Computed values

rev-vdW-DF2 gives copper(II) bromide (CuBr2) (C2/m, #12) (remark: has imaginary modes; open d shells are described poorly without a U) a minimum Br-Br distance of 3.366 angstrom and a shortest bromine-copper distance of 2.424 angstrom.